DFT results

crystal & method & remark & enthalpy of reaction at 298 K [kJ/mol] \\
\hline
gas-phase reaction CH3NCHC(CH2)OH → CH3NCHCCH + H2O & rev-vdW-DF2//PBE0-D3(BJ) & not checked against measurements & 168.1 \\